Calculated properties

Crystal & Space group & Method & Remark & Result \\
\hline
LiTl(CO3)2 & R-3 & DFT-r2SCAN & - & modulus of rigidity 36.5 GPa; Young modulus 93 GPa \\
Co1 O5 Si2 & Pc, monoclinic & r2SCAN+U & the magnetic order is undecided & largest atom-resolved magnetic moment 2.53 μ_B; saturation magnetisation μ_0M_s 0.00 T; energetic preference for ferromagnetism over the lowest-lying alternative ordering -16 meV per magnetic atom \\